First-principles data

## Hf2 Zn1 (I4/mmm)
r2SCAN + Boltzmann transport with electron-phonon scattering results
remark: this method missed its lab check on Hall coefficients for a constant mean free path
ordinary Hall coefficient R$_{0}$ at 295 K in a weak field parallel to a (negative for electron-like carriers): -3.30 ×10⁻¹⁰ m³/C
R$_{H}$ (ordinary, B → 0, B ∥ c, T = 295 K, negative if electron-like): -2.44 ×10⁻¹⁰ m³/C
orientationally averaged weak-field ordinary Hall coefficient at 295 K: -3.01 ×10⁻¹⁰ m³/C
phonon-limited μ$_{H}$ at 295 K (from directional averages): 9.5 cm2/V·s

## half-Heusler MgPdSb, r2SCAN-relaxed structure
LAK + Boltzmann transport with a constant mean free path results
remark: the same calculation in r2SCAN missed its lab check
ordinary Hall effect (OHE) coefficient at 295 K (weak field, negative for electrons): 2.43 ×10⁻¹⁰ m³/C

## Ba1 Pb6 Rh3 (Cmcm), DFT-r2SCAN optimised structure, c$_{0}$ < a$_{0}$ < b$_{0}$
r2SCAN + Boltzmann transport with a constant mean free path results
remark: this method missed its lab check; the mean Hall coefficient's sign depends on the scattering that is assumed; the bands' parts of the mean Hall coefficient nearly cancel, so unequal scattering could change even its sign; so anisotropic that a polycrystal's value can lie far from the mean
ordinary Hall coefficient R$_{0}$ at 295 K in a weak field parallel to a (negative for electron-like carriers): -0.953 ×10⁻¹⁰ m³/C
295 K ordinary Hall coeff. (low field, B along b, − for electrons, + for holes): 2.18 ×10⁻¹⁰ m³/C
R$_{H}$ (ordinary, B → 0, B ∥ c, T = 295 K, negative if electron-like): -1.45 ×10⁻¹⁰ m³/C
orientationally averaged weak-field ordinary Hall coefficient at 295 K: -0.073 ×10⁻¹⁰ m³/C

## Ag1 Sb2 Y1 (P4/nmm), r2SCAN-relaxed structure
PBEsol + Boltzmann transport with a constant mean free path results
remark: the same calculation in r2SCAN missed its lab check; a component's sign depends on the scattering that is assumed; may not be converged; so anisotropic that a polycrystal's value can lie far from the mean
ordinary Hall coefficient R$_{0}$ at 295 K in a weak field parallel to a (negative for electron-like carriers): -1.25 ×10⁻¹⁰ m³/C
R$_{H}$ (ordinary, B → 0, B ∥ c, T = 295 K, negative if electron-like): 1.65 ×10⁻¹⁰ m³/C
orientationally averaged weak-field ordinary Hall coefficient at 295 K: -0.287 ×10⁻¹⁰ m³/C

## ScCu4In (F-43m)
r2SCAN + Boltzmann transport with electron-phonon scattering results
remark: this method missed its lab check on Hall coefficients for a constant mean free path
ordinary Hall effect (OHE) coefficient at 295 K (weak field, negative for electrons): -203 ×10⁻¹⁰ m³/C
295 K carrier Hall mobility (phonon scattering only): 680 cm2/V·s

## Cu4 Na1 Sb2 (R-3m), r2SCAN-relaxed structure
LAK + Boltzmann transport with a constant mean free path results
remark: the same calculation in r2SCAN missed its lab check; the mean Hall coefficient's sign depends on the scattering that is assumed; so anisotropic that a polycrystal's value can lie far from the mean; numerically unsure, as it hardly conducts in one direction
ordinary Hall coefficient R$_{0}$ at 295 K in a weak field parallel to a (negative for electron-like carriers): 18.5 ×10⁻¹⁰ m³/C
R$_{H}$ (ordinary, B → 0, B ∥ c, T = 295 K, negative if electron-like): 5.21 ×10⁻¹⁰ m³/C
orientationally averaged weak-field ordinary Hall coefficient at 295 K: 14.1 ×10⁻¹⁰ m³/C

## Pd3Te2 (Cmcm), r2SCAN structure, axes a < c < b
HSE06 + Boltzmann transport with a constant mean free path results
remark: the same calculation in r2SCAN missed its lab check; a component's sign depends on the scattering that is assumed; so anisotropic that a polycrystal's value can lie far from the mean
ordinary Hall coefficient R$_{0}$ at 295 K in a weak field parallel to a (negative for electron-like carriers): 2.91 ×10⁻¹⁰ m³/C
295 K ordinary Hall coeff. (low field, B along b, − for electrons, + for holes): 0.378 ×10⁻¹⁰ m³/C
R$_{H}$ (ordinary, B → 0, B ∥ c, T = 295 K, negative if electron-like): 1.20 ×10⁻¹⁰ m³/C
orientationally averaged weak-field ordinary Hall coefficient at 295 K: 1.50 ×10⁻¹⁰ m³/C

## Ru1 Si1 Ta1 (Ima2), DFT-r2SCAN optimised structure, c$_{0}$ < a$_{0}$ < b$_{0}$
PBEsol + Boltzmann transport with a constant relaxation time results
remark: the same calculation in r2SCAN missed its lab check on Hall coefficients for a constant mean free path; so anisotropic that a polycrystal's value can lie far from the mean
ordinary Hall coefficient R$_{0}$ at 295 K in a weak field parallel to a (negative for electron-like carriers): -14.4 ×10⁻¹⁰ m³/C
295 K ordinary Hall coeff. (low field, B along b, − for electrons, + for holes): -5.13 ×10⁻¹⁰ m³/C
R$_{H}$ (ordinary, B → 0, B ∥ c, T = 295 K, negative if electron-like): 0.273 ×10⁻¹⁰ m³/C
orientationally averaged weak-field ordinary Hall coefficient at 295 K: -6.42 ×10⁻¹⁰ m³/C

## Ca1 Cu4 In1 (F-43m), r2SCAN-relaxed structure
r2SCAN + spin-orbit coupling + Boltzmann transport with a constant relaxation time results
remark: the same calculation in r2SCAN missed its lab check on Hall coefficients for a constant mean free path; the mean Hall coefficient's sign depends on the scattering that is assumed
ordinary Hall effect (OHE) coefficient at 295 K (weak field, negative for electrons): -0.093 ×10⁻¹⁰ m³/C

## TaPd (P4/nmm), r2SCAN structure
r2SCAN + spin-orbit coupling + Boltzmann transport with a constant relaxation time results
remark: the same calculation in r2SCAN missed its lab check on Hall coefficients for a constant mean free path; a component's sign depends on the scattering that is assumed; so anisotropic that a polycrystal's value can lie far from the mean
ordinary Hall coefficient R$_{0}$ at 295 K in a weak field parallel to a (negative for electron-like carriers): 1.53 ×10⁻¹⁰ m³/C
R$_{H}$ (ordinary, B → 0, B ∥ c, T = 295 K, negative if electron-like): -0.069 ×10⁻¹⁰ m³/C
orientationally averaged weak-field ordinary Hall coefficient at 295 K: 0.995 ×10⁻¹⁰ m³/C

## IrIn3 (P42/mnm), r2SCAN structure
r2SCAN + Boltzmann transport with a constant mean free path results
remark: this method missed its lab check; the mean Hall coefficient's sign depends on the scattering that is assumed; the bands' parts of the mean Hall coefficient nearly cancel, so unequal scattering could change even its sign
ordinary Hall coefficient R$_{0}$ at 295 K in a weak field parallel to a (negative for electron-like carriers): 13.3 ×10⁻¹⁰ m³/C
R$_{H}$ (ordinary, B → 0, B ∥ c, T = 295 K, negative if electron-like): -20.4 ×10⁻¹⁰ m³/C
orientationally averaged weak-field ordinary Hall coefficient at 295 K: 2.04 ×10⁻¹⁰ m³/C

## Ag1 Li2 Sn1 (Fm-3m), r2SCAN-relaxed structure
PBEsol + Boltzmann transport with a constant mean free path results
remark: the same calculation in r2SCAN missed its lab check; the lattice has imaginary phonons at 295 K in one or more functionals
ordinary Hall effect (OHE) coefficient at 295 K (weak field, negative for electrons): 0.540 ×10⁻¹⁰ m³/C

## Cs1 Ga7 (R-3m), r2SCAN-relaxed structure
r2SCAN + Boltzmann transport with a constant relaxation time results
remark: this method missed its lab check on Hall coefficients for a constant mean free path; a component's sign depends on the scattering that is assumed; so anisotropic that a polycrystal's value can lie far from the mean
ordinary Hall coefficient R$_{0}$ at 295 K in a weak field parallel to a (negative for electron-like carriers): -43.4 ×10⁻¹⁰ m³/C
R$_{H}$ (ordinary, B → 0, B ∥ c, T = 295 K, negative if electron-like): 22.2 ×10⁻¹⁰ m³/C
orientationally averaged weak-field ordinary Hall coefficient at 295 K: -21.5 ×10⁻¹⁰ m³/C

## Ru2 Y5 (C2/c), structure optimized with r2SCAN, axes chosen so that a > c > b
LAK + Boltzmann transport with a constant mean free path results
remark: the same calculation in r2SCAN missed its lab check
orientationally averaged weak-field ordinary Hall coefficient at 295 K: -6.46 ×10⁻¹⁰ m³/C

## Ga6 La1 (P4/nbm), r2SCAN-relaxed structure
PBEsol + Boltzmann transport with a constant relaxation time results
remark: the same calculation in r2SCAN missed its lab check on Hall coefficients for a constant mean free path; so anisotropic that a polycrystal's value can lie far from the mean
ordinary Hall coefficient R$_{0}$ at 295 K in a weak field parallel to a (negative for electron-like carriers): -12.6 ×10⁻¹⁰ m³/C
R$_{H}$ (ordinary, B → 0, B ∥ c, T = 295 K, negative if electron-like): -2.13 ×10⁻¹⁰ m³/C
orientationally averaged weak-field ordinary Hall coefficient at 295 K: -9.13 ×10⁻¹⁰ m³/C

## rock-salt HfN (Fm-3m)
RPBE + Boltzmann transport with electron-phonon scattering results
remark: the same calculation in r2SCAN missed its lab check on Hall coefficients for a constant mean free path; the phonons aren't converged
ordinary Hall effect (OHE) coefficient at 295 K (weak field, negative for electrons): -1.37 ×10⁻¹⁰ m³/C
295 K carrier Hall mobility (phonon scattering only): 9.8 cm2/V·s

## La1 Pb1 Pd1 (P-62m), r2SCAN-relaxed structure
r2SCAN + spin-orbit coupling + Boltzmann transport with a constant relaxation time results
remark: the same calculation in r2SCAN missed its lab check on Hall coefficients for a constant mean free path; so anisotropic that a polycrystal's value can lie far from the mean
ordinary Hall coefficient R$_{0}$ at 295 K in a weak field parallel to a (negative for electron-like carriers): 4.08 ×10⁻¹⁰ m³/C
R$_{H}$ (ordinary, B → 0, B ∥ c, T = 295 K, negative if electron-like): -8.70 ×10⁻¹⁰ m³/C
orientationally averaged weak-field ordinary Hall coefficient at 295 K: -0.182 ×10⁻¹⁰ m³/C

## Hf5GaSn3 (P63/mcm), r2SCAN structure
HSE06 + Boltzmann transport with a constant mean free path results
remark: the same calculation in r2SCAN missed its lab check; so anisotropic that a polycrystal's value can lie far from the mean
ordinary Hall coefficient R$_{0}$ at 295 K in a weak field parallel to a (negative for electron-like carriers): -0.942 ×10⁻¹⁰ m³/C
R$_{H}$ (ordinary, B → 0, B ∥ c, T = 295 K, negative if electron-like): -6.44 ×10⁻¹⁰ m³/C
orientationally averaged weak-field ordinary Hall coefficient at 295 K: -2.77 ×10⁻¹⁰ m³/C

## In1 Pt2 Zr1 (Fm-3m), r2SCAN-relaxed structure
PBEsol + Boltzmann transport with a constant mean free path results
remark: the same calculation in r2SCAN missed its lab check; the lattice has imaginary phonons at 295 K in one or more functionals
ordinary Hall effect (OHE) coefficient at 295 K (weak field, negative for electrons): 0.053 ×10⁻¹⁰ m³/C

## Bi2 Ga1 La1 (P6/mmm), r2SCAN-relaxed structure
r2SCAN + Boltzmann transport with a constant mean free path results
remark: this method missed its lab check; without dispersion, so weakly bound layers or chains may lie too far apart; a component's sign depends on the scattering that is assumed; the bands' parts of the mean Hall coefficient nearly cancel, so unequal scattering could change even its sign; so anisotropic that a polycrystal's value can lie far from the mean
ordinary Hall coefficient R$_{0}$ at 295 K in a weak field parallel to a (negative for electron-like carriers): 1.99 ×10⁻¹⁰ m³/C
R$_{H}$ (ordinary, B → 0, B ∥ c, T = 295 K, negative if electron-like): 25.9 ×10⁻¹⁰ m³/C
orientationally averaged weak-field ordinary Hall coefficient at 295 K: 9.95 ×10⁻¹⁰ m³/C

## bct indium, r2SCAN-relaxed structure
r2SCAN + spin-orbit coupling + Boltzmann transport with a constant mean free path results
remark: the same calculation in r2SCAN missed its lab check; the mean Hall coefficient's sign depends on the scattering that is assumed
ordinary Hall coefficient R$_{0}$ at 295 K in a weak field parallel to a (negative for electron-like carriers): -0.273 ×10⁻¹⁰ m³/C
R$_{H}$ (ordinary, B → 0, B ∥ c, T = 295 K, negative if electron-like): 0.973 ×10⁻¹⁰ m³/C
orientationally averaged weak-field ordinary Hall coefficient at 295 K: 0.142 ×10⁻¹⁰ m³/C

## Hf5Si3 (P63/mcm), r2SCAN structure
PBEsol + Boltzmann transport with a constant relaxation time results
remark: the same calculation in r2SCAN missed its lab check on Hall coefficients for a constant mean free path; the mean Hall coefficient's sign depends on the scattering that is assumed
ordinary Hall coefficient R$_{0}$ at 295 K in a weak field parallel to a (negative for electron-like carriers): -0.769 ×10⁻¹⁰ m³/C
R$_{H}$ (ordinary, B → 0, B ∥ c, T = 295 K, negative if electron-like): 6.43 ×10⁻¹⁰ m³/C
orientationally averaged weak-field ordinary Hall coefficient at 295 K: 1.63 ×10⁻¹⁰ m³/C

## La1 Sn1 (Cmcm), with b the longest axis and c the shortest
PBEsol + Boltzmann transport with electron-phonon scattering results
remark: the same calculation in r2SCAN missed its lab check on Hall coefficients for a constant mean free path; so anisotropic that a polycrystal's value can lie far from the mean
ordinary Hall coefficient R$_{0}$ at 295 K in a weak field parallel to a (negative for electron-like carriers): 1.98 ×10⁻¹⁰ m³/C
295 K ordinary Hall coeff. (low field, B along b, − for electrons, + for holes): 9.58 ×10⁻¹⁰ m³/C
R$_{H}$ (ordinary, B → 0, B ∥ c, T = 295 K, negative if electron-like): 6.38 ×10⁻¹⁰ m³/C
orientationally averaged weak-field ordinary Hall coefficient at 295 K: 5.98 ×10⁻¹⁰ m³/C
phonon-limited μ$_{H}$ at 295 K (from directional averages): 12 cm2/V·s

## Au2 Nb3 (I4/mmm), r2SCAN-relaxed structure
HSE06 + Boltzmann transport with a constant relaxation time results
remark: the same calculation in r2SCAN missed its lab check on Hall coefficients for a constant mean free path
ordinary Hall coefficient R$_{0}$ at 295 K in a weak field parallel to a (negative for electron-like carriers): 0.332 ×10⁻¹⁰ m³/C
R$_{H}$ (ordinary, B → 0, B ∥ c, T = 295 K, negative if electron-like): 1.93 ×10⁻¹⁰ m³/C
orientationally averaged weak-field ordinary Hall coefficient at 295 K: 0.863 ×10⁻¹⁰ m³/C